First-principles data

1. tetragonal (P42/nmc) HfO2 with Y on 6.25% of the cation sites and F on 3.12% of the anion sites, stress-free, one quasi-random Hf30Y2O62F2 cell: DFT (r2SCAN) (remark: the same calculation in r2SCAN+rVV10 missed its lab check; the tetragonal cell is distorted, and is tetragonal only on average) energy relative to the polar orthorhombic Pca2_1 phase 68.3 meV per formula unit